Computed values

With r²SCAN on HSE06 geometries, we obtain for Ni(C) in diamond (carbon) (charge -1, spin 3/2, about Td symmetry, nucleus: C with 4 C at 1.52 to 1.54 Å, 5.05 Å from the atom with the most spin, mean of 12 alike) (remark: in a test radical the isotropic part was over 25% off the all-electron value) an A_iso(¹³C) of 1.36 MHz and a ¹³C anisotropic hyperfine parameter b (A∥ = a + 2b) of 0.33 MHz.
Calculations on P on C's site next to vanadium (V, which isn't a vacancy) on Si's site in 4H-SiC in P63mc (4H polytype, charge 0, spin 1, on the quasi-cubic site of C and the quasi-cubic site of Si, about C3v symmetry, nucleus: C with 4 Si at 1.93 to 1.94 Å and 1 V at 2.47 Å, 2.47 Å from the atom with the most spin) with r²SCAN on HSE06 geometries (remark: in a test radical the isotropic part was over 25% off the all-electron value) yield an A_iso(¹³C) of 0.02 MHz and a ¹³C anisotropic hyperfine parameter b (A∥ = a + 2b) of 0.18 MHz.